| crystal | symmetry | functional | result |
|---|---|---|---|
| TiCrP | P-62m | DFT-PBEsol | c33 332.7 GPa; c44 160.3 GPa; Poisson's ratio from the Hill-averaged bulk and shear moduli 0.247; longitudinal wave speed cL in a polycrystal 8.300 km/s; S-wave velocity of the polycrystalline material 4.808 km/s; Debye characteristic temperature from elastic data 686.5 K |
| Cu4Al3 | R-3 | DFT-r2SCAN | c33 300.4 GPa; c44 43.44 GPa; Poisson's ratio from the Hill-averaged bulk and shear moduli 0.345 |
| LaRhNiP2 | P4/nmm | DFT-PBEsol | c33 260.2 GPa; c44 111.5 GPa; Poisson's ratio from the Hill-averaged bulk and shear moduli 0.265; longitudinal wave speed cL in a polycrystal 6.023 km/s; S-wave velocity of the polycrystalline material 3.407 km/s; Debye characteristic temperature from elastic data 451.7 K |
| ZrNiGe | P6_3mc | DFT-PBEsol | c33 233.0 GPa; c44 105.7 GPa; Poisson's ratio from the Hill-averaged bulk and shear moduli 0.257; longitudinal wave speed cL in a polycrystal 5.912 km/s; S-wave velocity of the polycrystalline material 3.379 km/s; Debye characteristic temperature from elastic data 448.1 K |
| Ca2AuGa | P4/mmm | DFT-r2SCAN | c33 59.15 GPa; c44 35.21 GPa; Poisson's ratio from the Hill-averaged bulk and shear moduli 0.282; longitudinal wave speed cL in a polycrystal 3.653 km/s; S-wave velocity of the polycrystalline material 2.012 km/s; Debye characteristic temperature from elastic data 231.5 K |
| BaNiO2 | P3_121 | DFT-r2SCAN | c33 138.9 GPa; c44 41.86 GPa; largest atomic spin magnetic moment 1.550 Bohr magnetons; Poisson's ratio from the Hill-averaged bulk and shear moduli 0.337; longitudinal wave speed cL in a polycrystal 4.921 km/s; S-wave velocity of the polycrystalline material 2.440 km/s |
| TiAuAl2 | P4/mmm | DFT-PBEsol | c33 205.9 GPa; c44 81.01 GPa; Poisson's ratio from the Hill-averaged bulk and shear moduli 0.274 |
| Ba4CaZn | P4/mmm | DFT-r2SCAN | c33 17.39 GPa; c44 7.69 GPa; Poisson's ratio from the Hill-averaged bulk and shear moduli 0.255; longitudinal wave speed cL in a polycrystal 2.440 km/s; S-wave velocity of the polycrystalline material 1.399 km/s; Debye characteristic temperature from elastic data 124.9 K |
| Ti2Mn3Si | P63/mmc | DFT-r2SCAN | c33 390.5 GPa; c44 97.74 GPa; Poisson's ratio from the Hill-averaged bulk and shear moduli 0.287; longitudinal wave speed cL in a polycrystal 7.666 km/s; S-wave velocity of the polycrystalline material 4.190 km/s; Debye characteristic temperature from elastic data 598.7 K |
| Sc4Pt3Ga | R-3m | DFT-PBEsol | c33 205.2 GPa; c44 29.64 GPa; Poisson's ratio from the Hill-averaged bulk and shear moduli 0.366; longitudinal wave speed cL in a polycrystal 4.316 km/s; S-wave velocity of the polycrystalline material 1.984 km/s; Debye characteristic temperature from elastic data 255.9 K |
| TaSn2S3Se3 | P3m1 | rVV10 | c33 39.53 GPa; c44 10.26 GPa; Poisson's ratio from the Hill-averaged bulk and shear moduli 0.265 |
| Mg3TiNi4 | P4/mmm | DFT-PBEsol | c33 125.3 GPa; c44 69.59 GPa; Poisson's ratio from the Hill-averaged bulk and shear moduli 0.306; longitudinal wave speed cL in a polycrystal 5.574 km/s; S-wave velocity of the polycrystalline material 2.946 km/s; Debye characteristic temperature from elastic data 410.2 K |
| Y3AuAl3Si2 | P-62m | DFT-PBEsol | c33 181.7 GPa; c44 82.79 GPa; Poisson's ratio from the Hill-averaged bulk and shear moduli 0.264; longitudinal wave speed cL in a polycrystal 5.404 km/s; S-wave velocity of the polycrystalline material 3.062 km/s; Debye characteristic temperature from elastic data 378.0 K |
| LaPdAg2In4 | R-3m | DFT-PBEsol | c33 85.92 GPa; c44 24.17 GPa; Poisson's ratio from the Hill-averaged bulk and shear moduli 0.371; longitudinal wave speed cL in a polycrystal 3.463 km/s; S-wave velocity of the polycrystalline material 1.569 km/s; Debye characteristic temperature from elastic data 188.8 K |
| Hf4InC2As | P-6m2 | DFT-PBEsol | c33 274.5 GPa; c44 109.0 GPa; Poisson's ratio from the Hill-averaged bulk and shear moduli 0.237; longitudinal wave speed cL in a polycrystal 4.917 km/s; S-wave velocity of the polycrystalline material 2.885 km/s; Debye characteristic temperature from elastic data 375.2 K |
| La2Pd3Zn6 | P-62m | DFT-PBEsol | c33 109.2 GPa; c44 19.16 GPa; Poisson's ratio from the Hill-averaged bulk and shear moduli 0.390; longitudinal wave speed cL in a polycrystal 3.736 km/s; S-wave velocity of the polycrystalline material 1.587 km/s; Debye characteristic temperature from elastic data 201.9 K |
| Ta2Mo5 | R-3m | DFT-PBEsol | c33 378.2 GPa; c44 131.5 GPa; Poisson's ratio from the Hill-averaged bulk and shear moduli 0.310; longitudinal wave speed cL in a polycrystal 5.729 km/s; S-wave velocity of the polycrystalline material 3.005 km/s; Debye characteristic temperature from elastic data 397.9 K |
| Ba2PdSn6 | P-3m1 | DFT-PBEsol | c33 91.85 GPa; c44 27.55 GPa; Poisson's ratio from the Hill-averaged bulk and shear moduli 0.258; longitudinal wave speed cL in a polycrystal 3.266 km/s; S-wave velocity of the polycrystalline material 1.867 km/s; Debye characteristic temperature from elastic data 204.5 K |
| Li2AgAsSe4 | I-42m | DFT-PBEsol | c33 37.08 GPa; c44 6.98 GPa; highest Γ-point phonon frequency of the simulation cell 383.7 cm⁻¹; Poisson's ratio from the Hill-averaged bulk and shear moduli 0.390; longitudinal wave speed cL in a polycrystal 3.218 km/s; S-wave velocity of the polycrystalline material 1.365 km/s |
| Ti3Mo3Al2 | R32 | DFT-PBEsol | c33 264.3 GPa; c44 65.79 GPa; Poisson's ratio from the Hill-averaged bulk and shear moduli 0.342; longitudinal wave speed cL in a polycrystal 6.189 km/s; S-wave velocity of the polycrystalline material 3.033 km/s; Debye characteristic temperature from elastic data 407.9 K |
| Ta8Ni | I4/mmm | DFT-PBEsol | c33 285.6 GPa; c44 77.34 GPa; Poisson's ratio from the Hill-averaged bulk and shear moduli 0.345; longitudinal wave speed cL in a polycrystal 4.310 km/s; S-wave velocity of the polycrystalline material 2.097 km/s; Debye characteristic temperature from elastic data 273.4 K |
| Hf2PdNiSi2 | R3m | DFT-r2SCAN | c33 282.9 GPa; c44 76.13 GPa; Poisson's ratio from the Hill-averaged bulk and shear moduli 0.290; longitudinal wave speed cL in a polycrystal 5.318 km/s; S-wave velocity of the polycrystalline material 2.892 km/s; Debye characteristic temperature from elastic data 372.7 K |
| Hf3W3C4Si2 | P3m1 | DFT-HSE06 | c33 357.3 GPa; c44 190.3 GPa; Poisson's ratio from the Hill-averaged bulk and shear moduli 0.305 |
| Hf4Ti3C3N4 | R3m | DFT-PBEsol | c33 491.8 GPa; c44 203.1 GPa; Poisson's ratio from the Hill-averaged bulk and shear moduli 0.212 |
| Pt4Pd5Ge4 | I4/m | DFT-PBEsol | c33 271.0 GPa; c44 60.92 GPa; Poisson's ratio from the Hill-averaged bulk and shear moduli 0.381; longitudinal wave speed cL in a polycrystal 4.265 km/s; S-wave velocity of the polycrystalline material 1.868 km/s; Debye characteristic temperature from elastic data 254.9 K |
| Nb5W4Al | P4/mmm | DFT-PBEsol | c33 340.9 GPa; c44 78.89 GPa; Poisson's ratio from the Hill-averaged bulk and shear moduli 0.328; longitudinal wave speed cL in a polycrystal 5.234 km/s; S-wave velocity of the polycrystalline material 2.648 km/s; Debye characteristic temperature from elastic data 347.2 K |
| Ca4Pt2Pd | R-3m | DFT-r2SCAN | c33 84.69 GPa; c44 30.72 GPa; Poisson's ratio from the Hill-averaged bulk and shear moduli 0.303; longitudinal wave speed cL in a polycrystal 3.745 km/s; S-wave velocity of the polycrystalline material 1.990 km/s; Debye characteristic temperature from elastic data 229.9 K |
| barium thioaluminate | I422 | DFT-PBEsol | c33 107.3 GPa; c44 21.26 GPa; Poisson's ratio from the Hill-averaged bulk and shear moduli 0.257; longitudinal wave speed cL in a polycrystal 4.586 km/s; S-wave velocity of the polycrystalline material 2.623 km/s; Debye characteristic temperature from elastic data 297.9 K |
| ZrTi3Te8 | R-3m | rVV10 | c33 37.96 GPa; c44 4.74 GPa; Poisson's ratio from the Hill-averaged bulk and shear moduli 0.323 |
| Ni2AgSn4 | R-3m | DFT-PBEsol | c33 154.2 GPa; c44 48.02 GPa; Poisson's ratio from the Hill-averaged bulk and shear moduli 0.307; longitudinal wave speed cL in a polycrystal 4.206 km/s; S-wave velocity of the polycrystalline material 2.219 km/s; Debye characteristic temperature from elastic data 274.6 K |
| Ba2Sr2Cu | P4/mmm | DFT-PBEsol | c33 28.27 GPa; c44 8.72 GPa; Poisson's ratio from the Hill-averaged bulk and shear moduli 0.272 |
| Ti4CrGa3 | I4/mmm | DFT-PBEsol | c33 149.4 GPa; c44 90.88 GPa; Poisson's ratio from the Hill-averaged bulk and shear moduli 0.383; longitudinal wave speed cL in a polycrystal 5.481 km/s; S-wave velocity of the polycrystalline material 2.390 km/s; Debye characteristic temperature from elastic data 328.2 K |